Q: What does r2SCAN give for neutral P_i in orthorhombic CdP2 (24-atom supercell) (remark: doubtful)?
A: The net spin moment of the cell is 0.333 μB and the largest spin moment on one atom is 0.070 μB.